DFT results

Crystal; Symmetry; Method; Result; experiment
MnFeRuSi; F-43m; r2SCAN; theoretical band gap 0.00 eV; -
Ca2AgIn; P4/mmm; r2SCAN; "plasma frequency 5.56 eV; rms Fermi velocity 7.29 ×10⁵ m/s; resistivity times mean free path 12.3 ×10⁻¹⁶ Ω m²; lowest plasma frequency 5.40 eV; highest plasma frequency 5.64 eV; resistivity times mean free path along best axis 12.1 ×10⁻¹⁶ Ω m²"; -
Ti₈ZnBi₂; C2/m; r2SCAN; bulk modulus 98 GPa; -
TbTm₃(PO₄)₄; Cm; r2SCAN; "energy above hull 2 meV/atom; density 6.23 g/cm³"; -
Ag₄AuZn₂; Pbam; r2SCAN; "plasma frequency 6.86 eV; rms Fermi velocity 10.2 ×10⁵ m/s; resistivity times mean free path 11.3 ×10⁻¹⁶ Ω m²; lowest plasma frequency 6.16 eV; highest plasma frequency 7.33 eV; resistivity times mean free path along best axis 10.4 ×10⁻¹⁶ Ω m²"; -
BaLaPd4; F-43m; r2SCAN; "states at the Fermi level per eV per atom of its element (Ba 5d) 0.49; states at the Fermi level per eV per atom of its element (La 5d) 0.78; states at the Fermi level per eV per atom of its element (La 4f) 0.065; states at the Fermi level per eV per atom of its element (Pd 4d) 0.24"; -
K₂CrZr₂S₆; C2/m; r2SCAN; theoretical band gap 0.00 eV; -
Ti₃Nb₂Mo; P2₁/m; r2SCAN; states at the Fermi level 1.07 per eV per atom; -
AgNiSe₂; P6₃/mmc; r2SCAN; "largest spin moment within a sphere 0.80 μB; mean spin splitting in the top 1 eV of filled states 0.005 eV; mean spin splitting in the bottom 1 eV of empty states 0.007 eV; largest spin polarisation of a current 0.0 %; best other order less best altermagnet -1.5 meV per magnetic atom"; -
Ti4Rh7Ge6; Im-3m; r2SCAN; "states at the Fermi level per eV per atom of its element (Ti 3d) 0.73; states at the Fermi level per eV per atom of its element (Rh 4d) 0.28; states at the Fermi level per eV per atom of its element (Ge 4s) 0.027; states at the Fermi level per eV per atom of its element (Ge 4p) 0.073"; -
C₉H₁₂O₈Zn; P1̄; r2SCAN+rVV10; theoretical least direct gap 2.87 eV; -
Na₂TlCeSe₄; P2/m; r2SCAN+rVV10; "nearest neighbours (Tl–Se) 2.89 Å; nearest neighbours (Ce–Se) 2.91 Å; nearest neighbours (Na–Se) 2.98 Å"; -
Zn₃Al₉S₁₆; R3m; r2SCAN; "interband ε2 (0.5 eV) 8.6; interband ε2 (0.75 eV) 1.9; interband ε2 (1 eV) 0.57; interband ε2 (1.25 eV) 0.21; interband ε2 (1.5 eV) 0.14; interband ε2 (2 eV) 0.03"; -
Sc₂WRu₃; P3̄m1; r2SCAN; "states at the Fermi level per eV per atom of its element (Sc 3d) 0.12; states at the Fermi level per eV per atom of its element (W 5d) 0.35; states at the Fermi level per eV per atom of its element (Ru 4d) 0.15"; -
Fe2VAl; P4/mmm; r2SCAN; "unscreened plasma energy of free electrons 2.11 eV; least unscreened plasma energy over polarisations 1.66 eV; lowest plasmon 18.35 eV; sunlight absorbed by an opaque piece 43 %; daylight through a 10 nm film 11 %; width of hyperbolic range 0.00 eV"; -
Ca₃Cu₂Ge₄; C2/m; r2SCAN; "mean Bader charge (Ca) 1.37 e; mean Bader charge (Cu) -0.28 e; mean Bader charge (Ge) -0.88 e"; -
filled skutterudite CeFe₄P₁₂; -; r2SCAN; "shear modulus 145 GPa; Young's modulus 339 GPa; Poisson ratio 0.17; density 5.22 g/cm³; hydrostatic bulk modulus 169 GPa; universal anisotropy index 0.01"; bulk modulus 162 GPa (filled skutterudite, high-pressure X-ray diffraction)
Ca₂AuP; Amm2; r2SCAN; "reflectance (450 nm) 42 %; reflectance (550 nm) 39 %; reflectance (633 nm) 36 %; reflectance (650 nm) 36 %"; -
rock-salt LaBi; -; r2SCAN+rVV10; "electrons per atom (filled shells, La 5d) 1.9; electrons per atom (filled shells, La 4f) 0.2; band centre from the Fermi level (filled shells, La 4f) -1.15 eV; electrons per atom (filled shells, Bi 6s) 1.6; band centre from the Fermi level (filled shells, Bi 6s) -10.20 eV; electrons per atom (filled shells, Bi 6p) 3.7"; -
ScZrRhZn; P4mm; r2SCAN; "quadrupole coupling size (Zr) 4.78 MHz; highest NQR line (Zr) 1.43 MHz; field gradient Vzz (Rh) -2.93 ×10²¹ V/m²; field gradient's asymmetry (Rh) 0.00; field gradient Vzz (Zn) 2.53 ×10²¹ V/m²; field gradient's asymmetry (Zn) 0.00"; -
LaIrSi; P4/nmm; r2SCAN shifted to the HSE06 gap; "refractive index at long wavelengths 5.51; electronic permittivity 30.4; refractive index at 589 nm 3.13; birefringence at long wavelengths 0.354; birefringence at 589 nm 0.785; onset of direct absorption at 1 per μm 0.65 eV"; -
Sr₂Pt₃Sn; R3̄m; r2SCAN; "states at the Fermi level per eV per atom of its element (Sr 4d) 0.45; states at the Fermi level per eV per atom of its element (Pt 5d) 0.30; states at the Fermi level per eV per atom of its element (Sn 5s) 0.095; states at the Fermi level per eV per atom of its element (Sn 5p) 0.45"; -
Sr₂Pt₄In₃Sb; P4̄m2; r2SCAN; "width of hyperbolic range 0.00 eV; mean interband ε2 from 800 to 2500 nm 39"; -
SrCaAl₂Si₂N₆; P1; r2SCAN; "elastic constant (C24) -30.7 GPa; elastic constant (C25) 1.1 GPa; elastic constant (C26) -4.8 GPa; elastic constant (C34) 11.3 GPa; elastic constant (C35) -3.4 GPa; elastic constant (C36) 2.9 GPa"; -